MgCd3Hg2Te6 (#156), neutral Cd monovacancy (V_Cd) (site 1 of 3), periodic cell with 36 atoms by r2SCAN → mean outward shift of the defect site's first shell of neighbours -0.219 Å, largest shift of a host atom 0.302 Å
TaNb4W5 (#123), neutral Nb-on-W antisite defect (Nb_W) (site 2 of 3), periodic cell with 40 atoms by r2SCAN → mean outward shift of the defect site's first shell of neighbours 0.020 Å, largest shift of a host atom 0.020 Å
MgCd2ZnS4 (I-4), neutral Zn-on-Mg antisite, 32-atom cell by r2SCAN → mean outward shift of the defect site's first shell of neighbours -0.080 Å, largest shift of a host atom 0.081 Å
TaSn3S2Se6 (#156), neutral Ta monovacancy (V_Ta), periodic cell with 48 atoms by r²SCAN+D3(BJ) → mean outward shift of the defect site's first shell of neighbours 0.053 Å, largest shift of a host atom 0.208 Å